compound, system, functional, remark, result
a-SiO2 with a surface OH coverage of 4.1 per nm², "reaction Hacac → acac* + H* (by O-H scission, opening one of the surface's Si-O bonds; Hacac = acetylacetone (enol)), surface cell area 1.45 nm², p = 10 Pa", transition-state theory on r2SCAN+rVV10, "this method missed its lab check on sticking probabilities; one patch of a glass that a learned potential made; the product can fall back, so it assumes a further step that takes 1 s; the slab has a lower form; with estimated vibrations", "lg(r_net / s⁻¹) per site, competing pathways excluded, T = 150 °C -5.0; lg(r_net / s⁻¹) per site, competing pathways excluded, T = 250 °C -5.8; lg(r_net / s⁻¹) per site, competing pathways excluded, T = 350 °C -7.3; lg(r_net / s⁻¹) per site, competing pathways excluded, T = 450 °C -8.3"
reduced-density amorphous InGaZnO4 (ρ = 5.24 g cm⁻³), "O atom (neighbours Zn at 1.85 Å (which has 3 O), Ga at 1.90 Å (5 O), Ga at 1.95 Å (4 O); 3.53 Å from the defect) at an O vacancy (charge 0; the missing O was bonded to 1 In, 1 Ga and 1 Zn; nearest metals Ga at 1.5 Å, In at 1.9 Å, Zn at 3.0 Å, Zn at 3.4 Å and Zn at 3.7 Å)", HSE06 on r2SCAN geometries, such values missed their lab check; a learned potential made the glass, C_Q (e²qQ/h) of ¹⁷O 6.03 MHz; η (EFG) 0.11
"InMe3 adsorbed on Si(110), with one H on each top Si atom", "non-dissociative adsorption, θ = 0.80 nm⁻²", RPBE-D3//r2SCAN+rVV10, not checked against measurements, adsorption energy (negative if bound) -0.42 eV
RuCp2 adsorbed on amorphous HfO2 with 6.7 F per nm², "non-dissociative adsorption, θ = 0.84 nm⁻²", r2SCAN+rVV10, "one small patch, and a learned potential made the glass; the surface is metastable, as it has a lower form", shortest Ru(adsorbate)-Hf(surface) bond length 3.57 Å; largest Ru-C bond length change upon adsorption 0.033 Å
BOC(CH3)(CHC(CH3)(O)) adsorbed on Mo(321), -, optB88-vdW//rev-vdW-DF2, "the same calculation in rev-vdW-DF2 missed its lab check; some starts fell apart, so it may be short-lived", "formation energy relative to BH3(g), H2O(g), CH4(g) and H2(g) 0.78 eV"
elementary step C2H5* + * → CH3CH* + H* on Ru(10-11), -, r2SCAN+rVV10//rev-vdW-DF2, not checked against measurements, ΔE of reaction with adsorbates at infinite separation -0.56 eV